formula  space group  case  theory  remark  result
MgCd$_4$S$_3$Se$_2$(11-20)  R3m  slab thickness = 8.3 Å  r2SCAN meta-GGA  -  valence band maximum below the vacuum level 6.17 eV
BaAg$_2$GaSn(100)  P4/nmm  slab thickness = 4.7 Å  vdW-DF3-opt2  -  computed band gap E$_g$ 0.00 eV
SrCaZr$_2$O$_6$  I-42m  -  TM  -  enthalpy of mixing ΔH$_{mix}$ from the I4/mcm end members SrZrO$_3$ and CaZrO$_3$ -0.782 meV/atom
MgCd$_3$S$_3$Se(010)  Cm  slab thickness = 10.3 Å  HSE06 hybrid DFT  -  valence band maximum below the vacuum level 6.59 eV
BaCu$_8$P$_4$(100)  P-1  slab thickness = 10.1 Å  GGA-PBEsol  -  work function 4.63 eV
Mn$_2$Te$_3$  P6$_3$/mcm  -  HSE06 hybrid DFT  -  computed band gap E$_g$ 0.00 eV
Pt$_2$Ga$_2$Al  P-3m1  -  PET-OMAD-S (machine-learned potential)  -  minimum optical phonon frequency ω$_{min}$ at the Γ point (imaginary modes negative) 94.69 cm⁻¹
TaPt$_2$  I4/mmm  substitutional Co impurity at the Pt site, 1 out of 18  SOGGA11  doubtful: it includes the strain energy of another functional's geometry  ΔE$_{sub}$ 1.05 eV
Pb$_{10}$Mg$_2$Te$_5$Se$_6$S  I4mm  -  PET-OMat-S (machine-learned potential)  -  average volume per atom 31.0 Å³/atom
AuNiSb  F-43m  -  MACE-MPA-0 (machine-learned potential)  -  incompressibility 98 GPa
Ca$_3$Pd$_2$As$_4$  C2/m  neutral Ca-site vacancy (site 1 of 2), 36-atom cell, chemical potentials of the pure elements  r2SCAN meta-GGA  doubtful  defect formation enthalpy ΔH$_f$ 3.58 eV
CuNbSe$_3$  R-3  -  OFR2  doubtful: it includes the strain energy of another functional's geometry  E$_f$ -0.54 eV per atom
PtCuAl  -  (110) film, about 8 Å thick  r2SCAN+SOC  -  density of states within about 0.2 eV of the Fermi energy 0.388 states/eV per atom
La$_4$PoTe$_3$  Pm-3m  neutral Te-site vacancy, 32-atom cell, chemical potentials of the pure elements  GGA-PBEsol  -  defect formation enthalpy ΔH$_f$ 4.12 eV
Ca$_4$Bi$_4$O$_8$IBr$_3$  Cm  -  r2SCAN meta-GGA  -  E$_f$ -2.14 eV per atom
MgBeSe2  I-42d  (110) surface, 10.0 Å film  DFT-LDA  -  valence band maximum below the vacuum level 6.21 eV